Calculated properties

HfSnS4(110) surface (space group No. 74), 5.2 Å film by PBE -> mean distance to the nearest neighbour 2.411 Å, distance between the film's outermost nuclei 3.587 Å, shortest distance between two atoms 2.380 Å
ordered SrSe0.5S0.5(110) surface (space group No. 123), 6.2 Å film by r2SCAN -> mean distance to the nearest neighbour 3.005 Å, distance between the film's outermost nuclei 3.260 Å, shortest distance between two atoms 2.924 Å
CdAs(001) surface (space group No. 61), 4.1 Å film by PBE -> mean distance to the nearest neighbour 2.562 Å, distance between the film's outermost nuclei 1.980 Å, shortest distance between two atoms 2.540 Å
PtS2 (space group P-3m1), sheet, 3 layers by PBE+D3(BJ) -> mean distance to the nearest neighbour 2.393 Å, height between the outermost atoms 11.92 Å, mean spacing of the layers 4.729 Å
B2 YRh(110) surface (space group No. 221), 19.1 Å film by PBEsol -> mean distance to the nearest neighbour 2.880 Å, distance between the film's outermost nuclei 16.90 Å, shortest distance between two atoms 2.754 Å
rock-salt SrS (space group Fm-3m), (001) surface, 14.9 Å film by PBEsol -> mean distance to the nearest neighbour 2.960 Å, distance between the film's outermost nuclei 11.96 Å, shortest distance between two atoms 2.929 Å
W2S3Se (space group Cm), sheet, 3 layers by rev-vdW-DF2 -> mean distance to the nearest neighbour 2.435 Å, height between the outermost atoms 15.96 Å, mean spacing of the layers 6.324 Å
WC-type niobium mononitride(11-20) surface (space group No. 187), 5.9 Å film by r2SCAN -> mean distance to the nearest neighbour 2.115 Å, distance between the film's outermost nuclei 4.230 Å, shortest distance between two atoms 2.053 Å
InS (space group P63/mmc), sheet, 4 layers by PBE+D3(BJ) -> mean distance to the nearest neighbour 2.531 Å, height between the outermost atoms 29.39 Å, mean spacing of the layers 8.071 Å
Hf2Ga(101) surface (space group No. 140), 10.4 Å film by PBE -> mean distance to the nearest neighbour 2.771 Å, distance between the film's outermost nuclei 8.680 Å, shortest distance between two atoms 2.639 Å
chalcopyrite cadmium germanium arsenide(110) surface, 8.4 Å film by PBEsol -> mean distance to the nearest neighbour 2.460 Å, distance between the film's outermost nuclei 7.295 Å, shortest distance between two atoms 2.340 Å
monoclinic gallia(100) surface, 12.1 Å film by PBE -> mean distance to the nearest neighbour 1.888 Å, distance between the film's outermost nuclei 10.22 Å, shortest distance between two atoms 1.851 Å
rock-salt LiCl (space group Fm-3m), (110) surface, 3.6 Å film by PBEsol -> mean distance to the nearest neighbour 2.287 Å, distance between the film's outermost nuclei 1.931 Å, shortest distance between two atoms 2.287 Å
corundum-type indium sesquioxide(10-11) surface (space group No. 167), 4.6 Å film by PBE -> mean distance to the nearest neighbour 2.091 Å, distance between the film's outermost nuclei 2.845 Å, shortest distance between two atoms 2.040 Å
zinc-blende GaBi (space group F-43m), (110) surface, 11.2 Å film by PBEsol -> mean distance to the nearest neighbour 2.728 Å, distance between the film's outermost nuclei 9.470 Å, shortest distance between two atoms 2.708 Å
FeCoPt (space group P3m1), (11-20) surface, 5.3 Å film by PBEsol -> mean distance to the nearest neighbour 2.379 Å, distance between the film's outermost nuclei 3.998 Å, shortest distance between two atoms 2.289 Å
ordered In0.8Ga0.2P(11-20) surface (space group No. 160), 6.2 Å film by PBE -> mean distance to the nearest neighbour 2.499 Å, distance between the film's outermost nuclei 4.691 Å, shortest distance between two atoms 2.340 Å
Ca4Bi2O (space group I4/mmm), (100) surface, 11.8 Å film by r2SCAN -> mean distance to the nearest neighbour 2.698 Å, distance between the film's outermost nuclei 9.996 Å, shortest distance between two atoms 2.299 Å
ZrSSe (space group No. 8), two-dimensional crystal, 2 layers by rVV10 -> mean distance to the nearest neighbour 2.624 Å, height between the outermost atoms 9.302 Å, mean spacing of the layers 6.053 Å
CdSiP2 (cadmium silicon phosphide), (11-20)-oriented film, about 8 Å thick (on the ordered crystal's own axes), with Sb for the outermost P by PBEsol -> mean distance to the nearest neighbour 2.325 Å, height between the outermost atoms 7.943 Å, distance from a replaced site to the nearest atom of the rest of the film 2.479 Å
HgTe (space group P3221), (10-10) surface, 6.9 Å film by PBE -> mean distance to the nearest neighbour 2.746 Å, distance between the film's outermost nuclei 4.471 Å, shortest distance between two atoms 2.683 Å
ordered Cd0.5Hg0.5S0.5Te0.5(11-20) surface (space group No. 156), 4.4 Å film by PBEsol -> mean distance to the nearest neighbour 2.521 Å, distance between the film's outermost nuclei 3.092 Å, shortest distance between two atoms 2.440 Å
rutile (titania), (100)-oriented surface, 9.2 Å film by PBEsol -> mean distance to the nearest neighbour 1.850 Å, distance between the film's outermost nuclei 8.814 Å, shortest distance between two atoms 1.830 Å
PbSi2C3(100) surface (space group No. 44), 4.9 Å film by PBE -> mean distance to the nearest neighbour 1.834 Å, distance between the film's outermost nuclei 3.886 Å, shortest distance between two atoms 1.561 Å